Calculated properties

| Compound | Space group | System | Functional | Remark | Electric quadrupole interaction constant eQV_zz/h of O-17 [MHz] | Voronoi spin population of the atom [electrons] |
|---|---|---|---|---|---|---|
| polar orthorhombic hafnium oxide | Pca2$_1$ | vacancy-Ti pair (v$_{\mathrm{O}}$–Ti$_{\mathrm{Hf}}$), charge +1, spin 1/2, on the O site with 4 Hf at a mean 2.18 Å, about C1 symmetry, nucleus: O with 2 Hf at 2.05 to 2.09 Å and 1 Ti at 2.14 Å, 2.14 Å from the atom with the most spin | r2SCAN on HSE06 geometries | the electron may be partly the host's own | 2.51 | 0.028 |